First-principles data

surface-hydroxylated anatase TiO2(001) (4.7 OH_t/nm²), surface Ti atom (bonded to 6 O; 1.5 Å below the adsorbate-free surface's top heavy atom) beside intact adsorbed Si(nPr)Cl3, adsorption density 0.78 nm⁻²; HSE06 ΔSCF on r2SCAN+rVV10 geometries (remark: its lab check passed, but had no case like this; the real surface's full reconstruction is left out; its calibration, in a metal, may not carry over; less sure, as electrons probably drifted into a level that the hole pulls down; less sure for a transition metal in a compound); Ti 2p3/2 binding energy (referenced to the vacuum level of the adsorbate-free surface, calibrated to one measured line) 463.63 eV
silicon (100) surface (2×1) whose dimers each carry one hydrogen atom and one OH group, with all the groups on the same side of the row, Ti atom (in C4H12O4Ti; bonded to 4 O, and to O of the surface) of reacted Ti(OMe)4 (turned into C4H13O5Ti (with OH from the slab, on Si)), adsorption density 0.85 nm⁻²; r2SCAN ΔSCF on r2SCAN+rVV10 geometries (remark: its lab check passed, but had no case like this; the surface is metastable, as it has a lower form; its calibration, in a metal, may not carry over; other products may be lower; less sure, as electrons probably drifted into a level that the hole pulls down; less sure for a transition metal in a compound); Ti 2p3/2 binding energy (referenced to the vacuum level of the adsorbate-free surface, calibrated to one measured line) 461.53 eV
bare C54-TiSi2(001), surface Ti atom (bonded to 6 Si, and to O of the adsorbate; level with the adsorbate-free surface's top heavy atom) beside reacted SOCl2 (split into S (on Si and Ti), O (on Si and Ti) and 2 × Cl (on Ti)), coverage 0.64 per nm²; RPBE ΔSCF on r2SCAN+rVV10 geometries (remark: its lab check passed, but had no case like this; the thin slab distorts; the surface is metastable, as it has a lower form; its calibration, in a metal, may not carry over; other products may be lower); Ti 2p3/2 core-level binding energy (CLBE, Fermi-level reference, aligned to one measured peak) 454.16 eV
Ir(111), with a quarter layer of O in fcc hollows (2×2), Ti atom (bonded to 4 F, and to O of the surface) of intact adsorbed TiF4, coverage 0.98 per nm²; r2SCAN ΔSCF on r2SCAN+rVV10 geometries (remark: its lab check passed, but had no case like this; partly dissociated, with a bond stretched by over 18%; its calibration, in a metal, may not carry over; a bond of the surface opens; less sure for a transition metal in a compound); Ti 2p3/2 core-level binding energy (CLBE, Fermi-level reference, aligned to one measured peak) 456.27 eV
bare TiN(100), surface Ti atom (bonded to H and 5 N; level with the adsorbate-free surface's top heavy atom) beside reacted BuPO3H2 (split into C4H10O3P (on Ti) and H (on Ti)), coverage 0.56 per nm²; PBEsol ΔSCF on r2SCAN+rVV10 geometries (remark: its lab check passed, but had no case like this; its calibration, in a metal, may not carry over; other products may be lower); Ti 2p3/2 core-level binding energy (CLBE, Fermi-level reference, aligned to one measured peak) 454.87 eV
monoclinic HfO2(010) between Mo(110) electrodes with 5.6 more O per nm², added Ti atom (bonded to 7 O at 1.92 to 2.32 Å; 3.2 Å into the monoclinic HfO2(010) from the electrode's outer plane) at Ti on Hf's site (3.2 Å into the monoclinic HfO2(010) from the electrode's outer plane) in a stack; r2SCAN ΔSCF (remark: atoms' shifts narrowly missed their lab check; one small model of the interface; a final state screened by an electron from the metal, up to 1 eV under the poorly screened one; the oxide's binding energies are probably too high); Ti 2p3/2 XPS peak position in binding energy (EF = 0, calibrated to one measured peak) 456.70 eV
uncovered (0001) face of titanium, surface Ti atom (bonded to 10 Ti, and to 2 C, 2 O and Mo of the adsorbate; 0.1 Å below the adsorbate-free surface's top heavy atom) beside reacted Mo(CO)6 (split into C4MoO4 (on Ti), C (on Ti), O (on Ti) and CO (on Ti)), adsorption density 0.84 nm⁻²; RPBE ΔSCF on r2SCAN+rVV10 geometries (remark: its lab check passed, but had no case like this; other products may be lower); Ti 2p3/2 core-level binding energy (CLBE, Fermi-level reference, aligned to one measured peak) 453.85 eV; Ti 2p3/2 core-level shift with respect to the substrate line 0.12 eV
hydroxyl-covered monoclinic HfO2(-111) with OH densities of 2.3 nm⁻² (terminal) and 2.3 nm⁻² (bridging), Ti atom (in C6H15O3Ti; bonded to 3 O, and to 2 O of the surface) of the adsorbed product of the step O-Ti(OiPr)3* + H2O → O-Ti(OH)(OiPr)2* + iPrOH (earlier: Ti(OiPr)4 binds at O-H and loses OiPr as iPrOH), adsorption density 0.76 nm⁻²; PBEsol ΔSCF on r2SCAN+rVV10 geometries (remark: its lab check passed, but had no case like this; its calibration, in a metal, may not carry over; the product may have lower forms; less sure for a transition metal in a compound); Ti 2p3/2 binding energy (referenced to the vacuum level of the adsorbate-free surface, calibrated to one measured line) 462.15 eV